First-principles data

Within r2SCAN+rVV10, the strontium calcium arsenide SrCa8As6 (R-3) is found to have a Vzz at the Sr nucleus of 1.40 ×10²¹ V/m², an EFG asymmetry (Sr) of 0.00, an abs(CQ) for Sr of 10.3 MHz, a highest nuclear quadrupole resonance frequency of strontium of 1.72 MHz, a Vzz at the As nucleus of 2.37 ×10²¹ V/m² and an EFG asymmetry (As) of 0.90.
Y2Hf5Ir3 (Cmc21) was studied in r2SCAN, where its Fermi-level density of states g(EF) in the presence of SOC equals 0.79 per eV per atom and its E_coh (SOC) equals 6.47 eV/atom.